First-principles data

α-Na₂MoO₄, ion: Na, by: vacancy, directions: 3
functional: r2SCAN (on a learned potential's structures, which DFT didn't relax again where its forces were small, with any size correction from that potential's own relaxations)
3D percolation barrier for vacancy-mediated Na migration: 0.53 eV

NaAlO2 (P41212), ion: Na, by: vacancy, directions: 3
functional: r2SCAN (on a learned potential's structures, which DFT didn't relax again where its forces were small, with any size correction from that potential's own relaxations)
3D percolation barrier for vacancy-mediated Na migration: 0.34 eV